Simulation summary

When tetragonal MnAu5Sb [P4/mmm] is calculated with r²SCAN, the electrons per atom (filled shells, Sb 5p) is 3.5 and the band centre from the Fermi level (filled shells, Sb 5p) is -3.70 eV.
We ran r²SCAN+U on tetragonal CuFeCrO4 [P4122] and found that its electrons per atom (filled shells, O 2p) is 5.1 and its band centre from the valence band top (filled shells, O 2p) is -3.58 eV.
When C5H18CeClO10 [P-1] is calculated with r²SCAN+rVV10, the electrons per atom (filled shells, Ce 5d) is 1.1, the band centre from the valence band top (filled shells, Ce 5d) is -6.69 eV, the electrons per atom (filled shells, Ce 4f) is 1.2, the band centre from the valence band top (filled shells, Ce 4f) is -0.28 eV, the electrons per atom (filled shells, H 1s) is 0.5 and the band centre from the valence band top (filled shells, H 1s) is -8.42 eV.
We ran r²SCAN on Ti8GaGe2 [C2/m] and found that its electrons per atom (filled shells, Ge 4s) is 1.4, its band centre from the Fermi level (filled shells, Ge 4s) is -9.29 eV, its electrons per atom (filled shells, Ge 4p) is 3.3 and its band centre from the Fermi level (filled shells, Ge 4p) is -3.20 eV.
We ran r²SCAN on hexagonal La3Co3Sn [P63/m] and found that its electrons per atom (filled shells, La 5d) is 2.3, its band centre from the Fermi level (filled shells, La 5d) is -1.62 eV, its electrons per atom (filled shells, La 4f) is 0.2, its band centre from the Fermi level (filled shells, La 4f) is -1.27 eV, its electrons per atom (filled shells, Co 3d) is 7.8 and its band centre from the Fermi level (filled shells, Co 3d) is -2.45 eV.
We ran r²SCAN on orthorhombic YCuAl2 [Cmcm] and found that its electrons per atom (filled shells, Y 4d) is 2.1, its band centre from the Fermi level (filled shells, Y 4d) is -1.97 eV, its electrons per atom (filled shells, Cu 3d) is 9.7, its band centre from the Fermi level (filled shells, Cu 3d) is -3.65 eV, its electrons per atom (filled shells, Al 3p) is 2.4 and its band centre from the Fermi level (filled shells, Al 3p) is -2.65 eV.
When triclinic NbSbO4 [P-1] is calculated with r²SCAN, the electrons per atom (filled shells, Nb 4d) is 2.5, the band centre from the valence band top (filled shells, Nb 4d) is -4.33 eV, the electrons per atom (filled shells, Sb 5s) is 1.6, the band centre from the valence band top (filled shells, Sb 5s) is -5.99 eV, the electrons per atom (filled shells, Sb 5p) is 1.4 and the band centre from the valence band top (filled shells, Sb 5p) is -3.87 eV.
When tetragonal Sr2NiCu3Ge4 [P-4m2] is calculated with r²SCAN, the electrons per atom (filled shells, Ge 4p) is 3.4 and the band centre from the Fermi level (filled shells, Ge 4p) is -2.91 eV.